First-principles data

crystal  case  functional  remark  log10 k (s⁻¹) for barrier crossing from the adsorbed state, 800 °C  log10 k (s⁻¹) for barrier crossing from the adsorbed state, 1000 °C
stepped Si(001)-(2×1) with rebonded SB steps, H-terminated except at the reaction site  reaction Ge2H6(g) → GeH3* + GeH3* (dissociative adsorption) at two neighbouring rebonded atoms at a step's foot (bare Si and bare Si), 4.73 nm² slab cell  transition-state theory on HSE06-D3(BJ)//r²SCAN+rVV10  r2SCAN+rVV10 missed its lab check on barriers  10.6  10.9